r²SCAN predicts that an O atom (bonded to 2 In and 2 Zn; 3.91 Å from the defect) at an O vacancy (charge 0; the missing O was bonded to 2 In and 1 Ga; nearest metals In at 1.9 Å, In at 1.9 Å, Ga at 3.0 Å, In at 3.1 Å and Ga at 3.5 Å) in amorphous InGaZnO₄ (a-InGaZnO₄) (remark: such values missed their lab check; a learned potential made the glass) has a ¹⁷O C_Q of 2.06 MHz and an EFG asymmetry parameter η of 0.21.